According to HSE06, Cd substituting for In (site 4 of 6) in In2PSb in Pm (1 in 12) has a calculated energy separation between the highest filled and lowest empty states of 0.000 eV.
At the HSE06 level, Ra3Mg2Sb4 in C2/m shows a calculated energy separation between the highest filled and lowest empty states of 0.124 eV.
According to LDA, a Sb-on-Se substitution (Sb_Se) (site 3 of 3) in ZrSn2Se6 in P-3m1 (substitution level 1/24) has a calculated energy separation between the highest filled and lowest empty states of 0.000 eV.
At the LDA level, a Bi-on-Cu substitution (Bi_Cu) in wurtz-stannite Cu2HgSiSe4 (substitution level 1/8) shows a calculated energy separation between the highest filled and lowest empty states of 0.000 eV.
According to N12, a Nb-on-Ag substitution (Nb_Ag) (5-fold site) in Ag6SiSO8 in I41/amd (substitution level 1/12) (remark: doubtful: the moment doesn't fit the electron count, so bands are partly filled on this k-mesh) has a calculated energy separation between the highest filled and lowest empty states of 0.000 eV.
According to HSE06, a Zn-on-vanadium substitution (Zn_V) in TaVO5 in Pnma (substitution level 1/4) has a calculated energy separation between the highest filled and lowest empty states of 0.000 eV, a total spin moment per cell of 3 Bohr magnetons and a highest spin magnetic moment among all atomic sites of 0.944 Bohr magnetons.
At the r²SCAN level, a neutral Fe-on-Sn antisite (Fe_Sn) in ZrRuFeSn in F-43m (calculated in a cell of 32 atoms) (remark: doubtful: the moment doesn't fit the electron count, so bands are partly filled on this k-mesh) shows a calculated energy separation between the highest filled and lowest empty states of 0.000 eV.
According to r²SCAN, a neutral As-site vacancy (V_As) (site 2 of 3) in Al6P2As3Sb in Pmm2 (calculated in a cell of 24 atoms) has a calculated energy separation between the highest filled and lowest empty states of 0.000 eV.
At the HSE06+D3(BJ) level, a neutral Se vacancy (site 2 of 2) in HfSn3S6Se2 in Pm (24-atom cell) shows a calculated energy separation between the highest filled and lowest empty states of 0.000 eV.
At the HSE06 level, a Ti-on-Y substitution (Ti_Y) in KYIn2Cl6 in R3 (substitution level 1/4) shows a calculated energy separation between the highest filled and lowest empty states of 2.631 eV, a total spin moment per cell of 1 Bohr magnetons and a highest spin magnetic moment among all atomic sites of 0.895 Bohr magnetons.
According to HSE06, a Se-on-As substitution (Se_As) in In2Ga5As2Sb5 in Imm2 (substitution level 1/4) has a calculated energy separation between the highest filled and lowest empty states of 0.000 eV.
According to ωB97X, Se substituting for Cl (site 2 of 2) in RbCl in R3m (1 in 14) has a calculated energy separation between the highest filled and lowest empty states of 6.623 eV and a total spin moment per cell of 1 Bohr magnetons.